C5H8NO3PS [P2_1/c], under 4.5 GPa pressure | r2SCAN+D3(BJ) (remark: doubtful) | conduction-band effective mass: 5.69 m0
In2Al3P5 [R3m], under biaxial strain of -1% in the (0001) plane | PBEsol | conduction-band effective mass: 0.35 m0
La2OS2 [P4/nmm] | HISS | conduction-band effective mass: 0.43 m0
carbon disulphide [P4_2/mnm], under 6 GPa pressure | HSE06+D3 | conduction-band effective mass: 0.65 m0
indium orthovanadate [I4_1/a], under +4.5% shear between [100] and [001] | GLLB-SC | conduction-band effective mass: 1.26 m0
C6H2Br4 [P2_1/c] | HSE06+D3(BJ) | conduction-band effective mass: 1.47 m0
MgAg2SiTe4 [I-42m], under uniaxial strain of -1.5% in the [110] direction, other dimensions fixed | HSE06 | conduction-band effective mass: 0.16 m0
MgZnNa4Si2Se8 [Amm2] | mBJ | conduction-band effective mass: 0.36 m0
scheelite-type lanthanum orthoarsenate | PBEsol | conduction-band effective mass: 0.61 m0
Pb4ZnS2Se3 [R-3m] | MS-PBEl | conduction-band effective mass: 0.22 m0
BeZn4Se5 [I-4], on the lattice of BeCd4Se5 | r2SCAN | conduction-band effective mass: 0.12 m0
Ti3Si4C7 [R3m], +2.4% biaxial strain in the (0001) plane, other dimensions held | PBEsol (remark: doubtful) | conduction-band effective mass: 0.84 m0
CSe2 [P42/mnm] | r2SCAN+rVV10 (remark: doubtful) | conduction-band effective mass: 1.11 m0
C14H14Cl2HgN2O [P-1], under 3 GPa pressure | PBEsol+D3(BJ) | conduction-band effective mass: 2.30 m0
Ba2SrCl6 [P-62m] | PBEsol | conduction-band effective mass: 0.57 m0
Ca2Ti2SnO8 [C2/m], uniaxial [001] strain of -1.5% | PBEsol (remark: doubtful) | conduction-band effective mass: 2.17 m0
zinc orthosilicate-V, under biaxial strain of -2.4% in the (100) plane | r2SCAN | conduction-band effective mass: 0.33 m0
Al3GaBP5 [Cm], uniaxial [001] strain of +1% | r2SCAN | conduction-band effective mass: 0.34 m0
potassium tantalum oxide [Pnma], under 3 GPa pressure | PBEsol | conduction-band effective mass: 0.96 m0; vs lab value: KTaO3 (Pm-3m): electron mass 0.5 m_e (density-of-states, degenerate n-type, Schottky barrier tunnelling)
Pb5ZnS2Te4 [Cm] | r2SCAN | conduction-band effective mass: 0.57 m0
NaAg3HfTe4 [P-43m] | MVS | conduction-band effective mass: 1.27 m0
GeSb4S7 [P-3m1], under biaxial strain of +1.5% in the (0001) plane, other dimensions fixed | rev-vdW-DF2 | conduction-band effective mass: 0.22 m0
yttrium oxide iodide [R-3m], under biaxial strain of -1.2% in the (0001) plane | LDA | conduction-band effective mass: 1.27 m0
Si3CS8 [C2] | WC | conduction-band effective mass: 0.98 m0
ThZrTiO6 [Cm] | r2SCAN+rVV10 (remark: doubtful) | conduction-band effective mass: 3.75 m0
ScInO3 [P2/m], in the GaInO3 lattice | GAM | conduction-band effective mass: 0.54 m0
pyrite-type platinum dinitride | vdW-DF-cx | conduction-band effective mass: 0.73 m0
vacancy-ordered double perovskite rubidium hexachlorostannate(IV) [Fm-3m] | r2SCAN | conduction-band effective mass: 0.52 m0
Ca6HfS8 [Fm-3m] | r2SCAN | conduction-band effective mass: 0.57 m0
SnPt2S3Se3 [P3m1], under biaxial strain of -2.4% in the (0001) plane, other dimensions fixed | HSE06+D3 | conduction-band effective mass: 0.49 m0
Pb3Nb2O8 [R-3m] | TASK | conduction-band effective mass: 1.73 m0
NiZnC6N6 [Fm-3m] | PBEsol | conduction-band effective mass: 3.20 m0